Computed values

Compound & Symmetry & Theory & Result \\
\hline
TmTa$_2$N$_4$ & No. 63 & r2SCAN meta-GGA & rigidity modulus 168.2 GPa; Young's modulus 419 GPa \\
CoCuAl$_3$ & No. 156 & DFT (PBEsol) & phonon-limited resistivity along the most conductive direction at 300 K 5.74 μΩ cm; resistivity anisotropy ρ$_{max}$/ρ$_{min}$ 1.62; Ziman resistivity ρ$_e$-ph at T = 77 K 0.55 μΩ cm; temperature coefficient of the phonon-limited resistivity at 300 K 0.410 % per K; electron momentum relaxation time at 300 K (Drude model) 33.6 fs; Drude plasma frequency ω$_p$ from PBEsol 4.70 eV \\
AuIn$_3$O$_6$ & No. 2 & r2SCAN meta-GGA & rigidity modulus 62 GPa; Young's modulus 166 GPa \\
Y$_3$P$_2$Te & No. 164 & r2SCAN meta-GGA & ΔH$_f$ -1.85 eV/atom \\